Simulation summary

Compound; Space group; Method; Remark; Calculated exciton binding energy included in the optical gap [eV]
cubic BAs; F4̄3m, No. 216; the Wannier-Mott model (on r2SCAN's masses and permittivity); by the Wannier-Mott model; 0.02
ZnBeTe₂; I4̄2d, No. 122; the Wannier-Mott model (on r2SCAN's masses and permittivity); by the Wannier-Mott model; 0.07